{"compound": "silicon-I", "system": "Ag at a substitutional site paired with interstitial H, -1 charge state, S = 1/2, symmetry close to Cs", "method": "hybrid DFT (HSE06)", "remark": "not fully relaxed", "N↑ − N↓ summed over all Ag atoms [electrons]": 0.15, "N↑ − N↓ summed over all H atoms [electrons]": 0.02, "N↑ − N↓ summed over all Si atoms [electrons]": 0.82}
{"compound": "zincite (zinc oxide)", "system": "Ag atom occupying a Zn lattice site, net charge +1, S = 1 spin state, roughly Cs-symmetric", "method": "DD-PBE0 on HSE06 geometries", "N↑ − N↓ summed over all Ag atoms [electrons]": 0.60, "N↑ − N↓ summed over all O atoms [electrons]": 1.35, "N↑ − N↓ summed over all Zn atoms [electrons]": 0.05}
{"compound": "alpha-quartz silica", "system": "Ag atom occupying a Si lattice site, defect charge 0, electron spin 1/2, point symmetry ~C2", "method": "DD-PBE0 on HSE06 geometries", "remark": "HSE06, which gave the structure, may spread the hole too far", "N↑ − N↓ summed over all Ag atoms [electrons]": -0.07, "N↑ − N↓ summed over all O atoms [electrons]": 1.07, "N↑ − N↓ summed over all Si atoms [electrons]": 0.00}